Compound & Symmetry & System & Method & max. atomic spin moment m_s [μB] \\
\hline
FeMgF5 & C2/c, no. 15 & - & PBE+U & 4.440 \\
La4FeCuO8 & Cmmm & +1.6% biaxial strain in the (010) plane & PBE & 2.852 \\
RbInNi2F10 & Pmma & - & r2SCAN & 2.120 \\
Bi2NiSiO6 & R3, no. 146 & - & PBEsol & 1.588 \\